First-principles data

When the transition state of the gas-phase oxidative addition Ru(chd)(CO)2 + HCl → RuH(chd)Cl(CO)2 (singlet path, step 1 of 2; chd: 1,3-cyclohexadiene) is calculated with ωB97X-D3(BJ), the Cl-H distance (bond that the reaction breaks) is 1.30 Å, the Cl-H Mayer bond order (bond that the reaction breaks) is 0.87, the Ru-Cl distance (bond that the reaction forms) is 2.59 Å, the Ru-Cl Mayer bond order (bond that the reaction forms) is 0.35, the Ru-H distance (bond that the reaction forms) is 2.32 Å and the Ru-H Mayer bond order (bond that the reaction forms) is 0.05.
We ran ωB97X-D3(BJ) on the abstraction reaction SiH₂I₂ + Cl → SiHI₂ + HCl in the gas phase and found that its Cl-H distance (new bond in the second product) is 1.28 Å, its Cl-H Mayer bond order (new bond in the second product) is 0.99 and its Hirshfeld charge on the Cl in the second product is -0.13 e.
We ran ωB97X-D3(BJ) on the gas-phase oxidative addition Rh(EtCp)(CO) + HCl → RhH(EtCp)Cl(CO) and found that its Cl-H distance (broken bond, in the product) is 2.67 Å, its Cl-H Mayer bond order (broken bond, in the product) is 0.00, its Rh-Cl distance (new bond in the product) is 2.33 Å, its Rh-Cl Mayer bond order (new bond in the product) is 0.83, its Rh-H distance (new bond in the product) is 1.54 Å and its Rh-H Mayer bond order (new bond in the product) is 0.85.
When the oxidative addition reaction Ir(Me-amd)(CO)₂(g) + HCl(g) → IrH(Me-amd)Cl(CO)₂(g) (Me-amd: N,N'-dimethylacetamidinate) is calculated with ωB97X-D3(BJ) (remark: the path may end in a higher isomer of the product), the Cl-H distance (broken bond, in the product) is 4.02 Å, the Cl-H Mayer bond order (broken bond, in the product) is 0.10, the Ir-Cl distance (new bond in the product) is 2.45 Å, the Ir-Cl Mayer bond order (new bond in the product) is 0.60, the Ir-H distance (new bond in the product) is 1.58 Å and the Ir-H Mayer bond order (new bond in the product) is 0.80.
When the transition structure for RuHCl₃(CO)₂ formation from RuCl₂(CO)₂ and HCl by gas-phase oxidative addition (along the singlet reaction coordinate) is calculated with ωB97X-D3(BJ), the Cl-H distance (breaking bond) is 1.90 Å, the Cl-H Mayer bond order (breaking bond) is 0.20, the Ru-Cl distance (forming bond) is 2.32 Å, the Ru-Cl Mayer bond order (forming bond) is 0.83, the Ru-H distance (forming bond) is 1.57 Å and the Ru-H Mayer bond order (forming bond) is 0.69.
When gaseous HCl⁻ (doublet, in loosely held pieces, anion of: hydrogen chloride) is calculated with ωB97X-D3(BJ) (remark: the ion is at best metastable), the Cl-H distance is 2.030 Å.
We ran ωB97X-D3(BJ) on the reactant-side complex (gas-phase oxidative addition, W(CO)₅ + HCl → WHCl(CO)₅) (in the singlet electronic state) and found that its Cl-H distance (bond that the reaction breaks) is 1.29 Å, its Cl-H Mayer bond order (bond that the reaction breaks) is 0.94, its W-Cl distance (bond that the reaction forms) is 2.64 Å, its W-Cl Mayer bond order (bond that the reaction forms) is 0.34, its W-H distance (bond that the reaction forms) is 3.21 Å and its W-H Mayer bond order (bond that the reaction forms) is 0.00.
When the transition state of the gas-phase oxidative addition Ru(acac)2(CO) + HCl → RuH(acac)2Cl(CO) (singlet path; acac: acetylacetonate) is calculated with ωB97X-D3(BJ), the Cl-H distance (breaking bond) is 2.86 Å, the Cl-H Mayer bond order (breaking bond) is 0.00, the Ru-Cl distance (forming bond) is 2.34 Å, the Ru-Cl Mayer bond order (forming bond) is 1.00, the Ru-H distance (forming bond) is 1.62 Å and the Ru-H Mayer bond order (forming bond) is 0.59.